First-principles data

Q: What does ωB97M-V/SMD//B3LYP-D4 with 12 explicit outer waters give for aqueous [Sb(C6H5O7)(OH)3]⁻ (octahedral, singlet, ligand bound by 1 alcohol O and 2 carboxyl O, protonated at carboxyl O; ligand, in any protonation state: citrate)?
A: The total IAO charge of the explicit outer hydration shell is -0.20 e.

Q: What does ωB97M-V/SMD//B3LYP-D4 with 12 explicit outer waters give for [Sc(C$_{2}$O$_{4}$)(OH)(H$_{2}$O)$_{4}$]⁰(aq) (pentagonal bipyramidal, singlet, ligand bound by 2 carboxyl O; ligand, in any protonation state: oxalate)?
A: The total IAO charge of the explicit outer hydration shell is 0.06 e.

Task: estimate the ωB97M-V/SMD//B3LYP-D4 with 12 explicit outer waters result for the aqueous species TaO(C$_{6}$H$_{4}$O$_{2}$)(OH)$_{3}$²⁻ (octahedral, singlet, ligand bound by 2 phenolic O; ligand, in any protonation state: catecholate).
Answer: total IAO charge of the explicit outer hydration shell -0.62 e

Q: What does ωB97M-V/SMD//B3LYP-D4 with 12 explicit outer waters give for [Mn(C$_{2}$H$_{4}$NO$_{2}$)$_{2}$(H$_{2}$O)$_{2}$]⁰(aq) (octahedral, sextet, ligand bound by 2 amine N and 2 carboxyl O; ligand, in any protonation state: glycinate)?
A: The total IAO charge of the explicit outer hydration shell is -0.13 e.

Q: What does ωB97M-V/SMD//B3LYP-D4 with 12 explicit outer waters give for the aqueous species Ge(C$_{2}$H$_{4}$O$_{2}$)(OH)$_{4}$²⁻ (octahedral, singlet, ligand bound by 2 alcohol O; ligand, in any protonation state: ethylene glycol)?
A: The total IAO charge of the explicit outer hydration shell is -0.83 e.

Q: What does ωB97M-V/SMD//B3LYP-D4 with 12 explicit outer waters give for aqueous-phase [Hf(C$_{5}$H$_{7}$O$_{2}$)$_{2}$(H$_{2}$O)$_{4}$]2+ (square antiprismatic, singlet, ligand bound by 4 carbonyl O; ligand, in any protonation state: acetylacetonate)?
A: The total IAO charge of the explicit outer hydration shell is 0.54 e.

Q: What does ωB97M-V/SMD//B3LYP-D4 with 12 explicit outer waters give for the aqueous [Sn(NH$_{3}$)(OH)(H$_{2}$O)$_{2}$]⁺ ion (four-coordinate seesaw, total spin 0)?
A: The total IAO charge of the explicit outer hydration shell is 0.08 e.

Task: estimate the ωB97M-V/SMD//B3LYP-D4 with 12 explicit outer waters result for the aqueous [Pt(C$_{2}$H$_{6}$NO)(H$_{2}$O)$_{2}$]⁺ ion (square planar, singlet, ligand bound by 1 alcohol O and 1 amine N; ligand, in any protonation state: ethanolamine).
Answer: total IAO charge of the explicit outer hydration shell 0.20 e

Task: estimate the ωB97M-V/SMD//B3LYP-D4 with 12 explicit outer waters result for [As(C$_{6}$H$_{4}$O$_{2}$)$_{2}$(OH)$_{2}$]⁻(aq) (octahedral, singlet, ligand bound by 4 phenolic O; ligand, in any protonation state: catecholate).
Answer: total IAO charge of the explicit outer hydration shell -0.20 e

Q: What does ωB97M-V/SMD//B3LYP-D4 with 12 explicit outer waters give for [Cr(C$_{3}$H$_{2}$O$_{4}$)$_{2}$(H$_{2}$O)$_{2}$]⁻(aq) (octahedral, quartet, ligand bound by 4 carboxyl O; ligand, in any protonation state: malonate)?
A: The total IAO charge of the explicit outer hydration shell is -0.10 e.

Task: estimate the ωB97M-V/SMD//B3LYP-D4 with 12 explicit outer waters result for [Ni(C$_{2}$H$_{3}$O$_{2}$)$_{3}$(H$_{2}$O)$_{3}$]⁻(aq) (octahedral, triplet, ligand bound by 3 carboxyl O; ligand, in any protonation state: acetate).
Answer: total IAO charge of the explicit outer hydration shell -0.26 e

Task: estimate the ωB97M-V/SMD//B3LYP-D4 with 12 explicit outer waters result for the aqueous species WOF$_{3}$(OH)$_{2}$²⁻ (six-coordinate octahedral, total spin 1/2).
Answer: total IAO charge of the explicit outer hydration shell -0.15 e

Q: What does ωB97M-V/SMD//B3LYP-D4 with 12 explicit outer waters give for the aqueous [Au(NO$_{3}$)(OH)(H$_{2}$O)$_{2}$]⁺ ion (square planar, singlet, ligand bound by 1 O; ligand, in any protonation state: nitrate)?
A: The total IAO charge of the explicit outer hydration shell is 0.44 e.

Task: estimate the ωB97M-V/SMD//B3LYP-D4 with 12 explicit outer waters result for [Ca(C$_{2}$H$_{4}$NO$_{2}$)(OH)(H$_{2}$O)$_{5}$]⁰(aq) (capped trigonal prismatic, singlet, ligand bound by 1 carboxyl O; ligand, in any protonation state: glycinate).
Answer: total IAO charge of the explicit outer hydration shell -0.16 e

Q: What does ωB97M-V/SMD//B3LYP-D4 with 12 explicit outer waters give for [WO(C$_{2}$O$_{4}$)(OH)(H$_{2}$O)$_{2}$]⁰(aq) (octahedral, doublet, ligand bound by 2 carboxyl O; ligand, in any protonation state: oxalate)?
A: The total IAO charge of the explicit outer hydration shell is 0.22 e.

Q: What does ωB97M-V/SMD//B3LYP-D4 with 12 explicit outer waters give for aqueous-phase [Co(C$_{6}$H$_{18}$N$_{4}$)(H$_{2}$O)$_{2}$]2+ (octahedral, quartet, ligand bound by 4 amine N; ligand, in any protonation state: triethylenetetramine)?
A: The total IAO charge of the explicit outer hydration shell is 0.27 e.

Task: estimate the ωB97M-V/SMD//B3LYP-D4 with 12 explicit outer waters result for the aqueous species Ru(C$_{10}$H$_{12}$N$_{2}$O$_{8}$)(OH)²⁻ (octahedral, doublet, ligand bound by 2 amine N and 3 carboxyl O; ligand, in any protonation state: ethylenediaminetetraacetate).
Answer: total IAO charge of the explicit outer hydration shell -0.70 e

Task: estimate the ωB97M-V/SMD//B3LYP-D4 with 12 explicit outer waters result for aqueous [TiO(C6H5NO2)(H2O)4]²⁺ (octahedral, singlet, ligand bound by 1 carboxyl O, protonated at ring N; ligand, in any protonation state: picolinate).
Answer: total IAO charge of the explicit outer hydration shell 0.52 e

Q: What does ωB97M-V/SMD//B3LYP-D4 with 12 explicit outer waters give for [Cd(C$_{4}$H$_{4}$O$_{6}$)(OH)(H$_{2}$O)$_{2}$]⁻(aq) (octahedral, singlet, ligand bound by 2 alcohol OH and 1 carboxyl O, protonated at coordinated alcohol O ×2; ligand, in any protonation state: L-tartrate)?
A: The total IAO charge of the explicit outer hydration shell is -0.25 e.

Q: What does ωB97M-V/SMD//B3LYP-D4 with 12 explicit outer waters give for aqueous [Y(C3H3O4)(H2O)7]²⁺ (square antiprismatic, singlet, ligand bound by 1 carboxyl O, protonated at carboxyl O; ligand, in any protonation state: malonate)?
A: The total IAO charge of the explicit outer hydration shell is 0.58 e.